* the first transition state in the aqueous oxidation of the Al-Sb bond of AlCl2(H2O)-SbH2 (a cluster model of AlSb) by H2O2, 3 further explicit waters, etchant at 1 mol/L, multistep oxidation; at this point: Al-O forms: B3LYP-D4/C-PCM internuclear distance of the scissile Al–Sb bond to the leaving group 2.662 Å, imaginary frequency magnitude 74 cm-1, interatomic distance r(Al-O) for the developing bond 2.529 Å, angle between the incoming and leaving groups at the reaction center 81 deg